Simulation summary

Crystal  Symmetry  Theory  Result  measured
CoFe3  R-3m  r²SCAN  mass density 8.19 g/cc; formation energy with respect to competing phases 29 meV atom⁻¹; atomisation energy per atom 4.78 eV atom⁻¹; density of states at the Fermi level 0.32 per eV per atom  -
FeMoO4  P21212  r2SCAN+U  mass density 5.53 g/cc; formation energy with respect to competing phases 35 meV atom⁻¹; density of states at the Fermi level 0.02 per eV per atom  FeMoO4 (β (MnMoO4 type, monoclinic), C2/m): density = 4.368 g/cm³ (X-ray density)
N2SiSr  P21/c  r2SCAN+rVV10  mass density 4.38 g/cc; formation energy with respect to competing phases -93 meV atom⁻¹; atomisation energy per atom 5.55 eV atom⁻¹  -
AsMgScTe  Pnma  r2SCAN+rVV10  mass density 4.87 g/cc; atomisation energy per atom 4.12 eV atom⁻¹  -